{"formula": "low-density a-InGaZnO4 (ρ = 5.53 g/cm³)", "case": "O atom (bonded to 1 Ga and 2 Zn; to 1 Ga and 3 Zn without the defect; 2.96 Å from the defect) at interstitial H (charge -1; as a hydroxyl; nearest metals Ga at 2.3 Å, Zn at 2.4 Å, Zn at 2.7 Å, Ga at 2.8 Å and In at 2.9 Å)", "xc": "DFT-r2SCAN", "remark": "such values missed their lab check; a learned potential made the glass; metals trap two of the electrons, and in HSE06 such forms are almost never as stable as charge +1", "NQCC C_Q for ¹⁷O [MHz]": 4.67, "quadrupolar asymmetry parameter η_Q": 0.72}